Calculated properties

r²SCAN+rVV10 predicts that Y2O2Te [I4/mmm] has a net magnetic moment μ of 0.00 μB per atom.

DFT-LDA predicts that orthorhombic Cs$_{2}$VO$_{6}$As [Pmc2$_{1}$] has a net magnetic moment μ of 0.00 μB per atom.

GGA-PBE predicts that Ni3CuN [Pm-3m] has a net magnetic moment μ of 0.15 μB per atom.

r²SCAN+U gives RbFeO3 [P63/mmc] a net magnetic moment μ of 0.00 μB per atom.

r²SCAN+U gives triclinic Fe$_{7}$K$_{2}$O$_{10}$ [P1] a net magnetic moment μ of 0.21 μB per atom.

r²SCAN predicts that orthorhombic PtYGe$_{3}$ [Cmmm] has a net magnetic moment μ of 0.00 μB per atom.

r²SCAN gives Ca4LaMg4In [P4/m] a net magnetic moment μ of 0.00 μB per atom.

r²SCAN+rVV10 predicts that cubic GaCrVZr [F-43m] has a net magnetic moment μ of 0.00 μB per atom.